First-principles data

DFT-r2SCAN gives Ge1 O3 Zn2 in P2₁/c a ΔH_f of -1.5 eV atom⁻¹.
DFT-r2SCAN predicts that Ir1 Mo1 Ni1 Si2 in P2₁/m has a ΔH_f of -0.5 eV atom⁻¹.
DFT-r2SCAN gives Ba1 S6 Sb2 Sn1 in P1̄ a ΔH_f of -0.8 eV atom⁻¹.
r2SCAN+U gives Fe11O16 in Imma a ΔH_f of -1.6 eV atom⁻¹.
r2SCAN+rVV10 gives Cd3 In2 S6 in R3 a ΔH_f of -0.7 eV atom⁻¹.
DFT-r2SCAN predicts that BaGe2O4 in P21/c has a ΔH_f of -2.1 eV atom⁻¹.
DFT-r2SCAN gives Ga1 Ir2 Mn4 Os1 in I4/mmm a ΔH_f of -0.4 eV atom⁻¹.
r2SCAN+U predicts that As2 Co2 O7 in P3 has a ΔH_f of -1.3 eV atom⁻¹.